DFT results

Cd<sub>3</sub>Cr (Pm-3m) was studied in r2SCAN+SOC (remark: not the ground state), where its N(E) within ~0.2 eV of E<sub>F</sub> equals 0.420 states/eV per atom, its highest spin magnetic moment among all atomic sites equals 3.998 Bohr magnetons and its maximum on-site orbital magnetic moment (absolute value) equals 0.028 Bohr magnetons.

Ag<sub>2</sub>AlBaSe<sub>4</sub> (I222) was studied in HSE06, where its N(E) within ~0.2 eV of E<sub>F</sub> equals 0.265 states/eV per atom.

Fe<sub>3</sub>Pd<sub>4</sub> (R3) was studied in HSE06, where its N(E) within ~0.2 eV of E<sub>F</sub> equals 0.372 states/eV per atom, its degree of spin polarisation around E<sub>F</sub> equals -42.65 % and its highest spin magnetic moment among all atomic sites equals 3.484 Bohr magnetons.

Within HSE12s, Ba<sub>2</sub>O<sub>4</sub>Ta (I4/mmm) (+1.6% uniaxial strain along [001], other dimensions held) is found to have a N(E) within ~0.2 eV of E<sub>F</sub> of 0.258 states/eV per atom, a total energy per atom referenced to zero strain of 2.484 meV/atom and an axial stress under uniaxial loading (tensile positive) of 3.088 GPa.